compound  symmetry  method  hole mass (harmonic mean over directions) [m_e]
rhombohedral ScAgTe2  No. 160  mBJ  0.302